* Cr2CoGe (chromium cobalt germanide) in F-43m, (110) facet, 4.0 Å thick: PBEsol+DMFT largest lasting moment of a d shell in the paramagnet 1.019 μB, largest instantaneous moment of a d shell 2.286 μB, mass enhancement of the quasiparticles 1.828
* ordered Mg0.5Hg0.25Zn0.25S(100) in I-42m, 11.3 Å thick: r²SCAN surface energy 1.02 J/m²
* Zr-In compound Zr3In in P63/mmc, (0001) facet, 10.3 Å thick: HSEsol (remark: doubtful: it includes the strain energy of another functional's geometry) surface energy 1.85 J/m²
* Ag-Cu compound Ag3Cu, (0001) thin film, film thickness ~9 Å: HSE06 density of states within about 0.2 eV of the Fermi level 0.155 states/eV per atom
* SrTiO3 in R-3: HSE06 lattice constant a 5.360 Å, lattice constant c 15.87 Å, density 4.630 g/cm³, mean distance to the nearest neighbour 1.993 Å, shortest distance between two atoms 1.887 Å [lab value: SrTiO3 (Pm-3m): density 5.13 g/cm³ (specific gravity)]
* ZrPtNi2Pd2 in Imm2: r²SCAN (remark: doubtful: the cell and its end members may not have kept one structure) energy of mixing from ZrPtNi4 and ZrPtPd4 in the F-43m structure 16.58 meV/atom
* TiPt3Ag2 in P2/m: r²SCAN+SOC volume 15.7 Å³ per atom
* NaZnAsO4 in I-4: PBEsol (remark: without LO-TO splitting) highest zone-center phonon frequency 807 cm⁻¹
* MgSc5Ir4 in P4/mmm, (101) surface, 12.3 Å film: HSE06 density of states within about 0.2 eV of the Fermi level 0.367 states/eV per atom
* Sr2Ir3AuGa4 in C222, Ge substituting for Ga (site 1 of 3), 1 in 12: HSE06 (remark: doubtful: it includes the strain energy of another functional's geometry) substitution energy 0.04 eV
* N2S3Cl2 in P21, 2D sheet, 1-layer: r²SCAN+D4 mean electron effective mass 0.85 electron masses
* Pt7SnSb2 (platinum tin antimonide) in I4/mmm, (100) facet, 5.9 Å thick: PBEsol work function 4.71 eV
* Ti2C (titanium carbide) in I41/amd, point defect Li_Ti, 1/16 substitution: WC (remark: doubtful: it includes the strain energy of another functional's geometry) substitution energy 2.66 eV
* MgAcReO6 (magnesium actinium rhenium oxide) in P312, (11-20) facet, 7.9 Å thick: r²SCAN mean distance to the nearest neighbour 1.896 Å, distance between the film's outermost nuclei 7.623 Å, shortest distance between two atoms 1.737 Å
* InPS2Se2 in P1: HSE06 lattice constant a 5.942 Å, lattice constant b 5.945 Å, lattice constant c 6.175 Å
* ordered Sc0.2In0.6Ga0.2N(100) in Imm2, 3.4 Å thick: r²SCAN (remark: doubtful: the cells may differ in a second way, such as a distortion that only some of them made, so their differences needn't come from the stated change) surface energy 1.12 J/m²
* CdAl4P4Se in R3m, point defect Sb_Se, 1/4 substitution: r²SCAN (remark: doubtful: the moment doesn't fit the electron count, so bands are partly filled on this k-mesh) computed widest gap near the Fermi level 0.628 eV, computed gap between filled and empty levels 0.000 eV
* YInV2O8 (yttrium indium vanadium oxide) in I-4m2, (100) facet, 7.0 Å thick: r²SCAN computed band gap 3.05 eV
* AgCu4Al3 in P3m1: r²SCAN lattice constant a 2.752 Å, lattice constant c 16.79 Å
* Au-Al compound Au4Al in I4/m, neutral point defect V_Al, supercell size: 25 atoms, chemical potential limit: Au-rich: r²SCAN (remark: doubtful: it includes the strain energy of another functional's geometry) formation energy 0.12 eV
* TiNb4C4 (titanium niobium carbide) in I4/m: HSE06 density of states within about 0.4 eV of the Fermi level 0.319 states/eV per atom
* ordered Cd0.5Zn0.5O(010) in Pna21, 6.9 Å thick: HSEsol computed smallest direct gap 2.239 eV
* Pt-Ni compound PtNi4 in I4/m, neutral point defect V_Pt, periodic cell with 30 atoms: PBEsol+DMFT largest lasting moment of a d shell in the paramagnet 0.431 μB, largest instantaneous moment of a d shell 1.055 μB
* VWGeSi3 in P4mm, (110) surface, 4.5 Å film: LDA work function 4.68 eV